Computed values

Crystal; Space group; Case; Theory; Remark; Result
tantalum niobium silicide (TaNb₄Si₃); I4/mcm, tetragonal; -; PBEsol; -; incompressibility 208 GPa
iron digermanide; I4/mcm, tetragonal; chromium-for-germanium substitution (CrGe), 1-in-16 replacement; PBEsol+DMFT; -; "maximum long-time d-shell magnetic moment in the paramagnetic phase 2.884 μB; instantaneous d-shell moment (maximum over sites) 3.296 μB"
Hf₂CSb; R3̄m, rhombohedral; phosphorus-for-carbon substitution (PC), 1-in-7 replacement; r2SCAN; -; electronic density of states near the Fermi level (within about 0.4 eV) 0.474 states/eV per atom
Y-Pt-Cu-Ga compound Y₂Pt₃CuGa₄; C222, orthorhombic; lutetium-for-yttrium substitution (LuY), 1-in-6 replacement; PET-OMAD-S (machine-learned potential); doubtful: it relaxed to a cell whose proportions differ from the given one's by over 8%; substitution energy 0.43 eV
Co-Ga compound Co₃Ga₄; R3̄m, rhombohedral; iron-for-cobalt substitution (FeCo) (11-fold site), 1-in-12 replacement; r2SCAN; doubtful: the cells may be in different spin or electronic states, so their differences needn't come from the stated change; electronic density of states near the Fermi level (within about 0.4 eV) 0.622 states/eV per atom
yttrium iridium oxide (YIrO₅); C2/c, monoclinic; sulfur-for-oxygen substitution (SO) (site 1 of 3), 1-in-20 replacement; PBEsol; -; electronic density of states near the Fermi level (within about 0.4 eV) 0.622 states/eV per atom
Mg₂CdY₃Au₂Ag; Amm2, orthorhombic; -; rMS-RPBEl; -; "electronic density of states near the Fermi level (within about 0.4 eV) 0.710 states/eV per atom; alloy formation enthalpy from the P6̄2m parent compounds Mg₃Y₃Au₂Ag and Cd₃Y₃Au₂Ag -11.05 meV atom⁻¹"
rhodium bismuth sulfide (Rh₃Bi₂S₂); I2₁3, cubic; selenium-for-sulfur substitution (SeS), 1-in-8 replacement; r2SCAN; -; "lattice parameter a 8.287 Å; average bond length at the dopant site (3 nearest neighbors) 2.436 Å; relative change in mean atomic volume 0.903 %"